First-principles data

[DFT-r2SCAN] ScAl (space group Pm-3m, no. 221), vacancy-mediated manganese diffusion, substituting for Sc, as a complex with a vacant Sc site (remark: this method missed its lab check; the whole cell distorts, so it may depend on the cell's size; an upper bound): activation energy of diffusion at a fixed vacancy concentration = 1.57 eV
[RPBE on r²SCAN geometries] Ti2CN (space group I41/amd, no. 141), vacancy-mediated nickel diffusion, alloy with ordered site occupancy, diffusing atom at a Ti lattice site, forming a pair with a missing Ti atom (remark: the same calculation in r2SCAN missed its lab check): activation energy of diffusion at a fixed vacancy concentration = 2.95 eV
[optB86b-vdW on r²SCAN geometries] Ru2Al3 (space group I4/mmm, no. 139), vacancy-mediated cobalt diffusion, substituting for Ru, as a complex with a vacant Ru site (remark: the same calculation in r2SCAN missed its lab check; an upper bound): activation energy of diffusion at a fixed vacancy concentration = 2.97 eV